Computed values

Compound, Symmetry, Case, Method, Remark, Work function [eV]
ZrSiTe, "P4/nmm, no. 129", "two-dimensional structure, 2 layers", DFT-LDA, doubtful, 4.92
fluorite-type PtSn2, "Fm-3m, no. 225", "(110) slab, 4.6 Å film", r2SCAN+SOC, -, 4.52
ordered BiSbS1.5Se1.5, -, "substitutional silicon impurity at the antimony site (6-fold site) in a sheet, 1 in 12", GGA-PBEsol, doubtful, 4.40
Zr3FeCu, "C2/m, no. 12", "(100) slab, 3.9 Å film", GGA-PBEsol, -, 3.05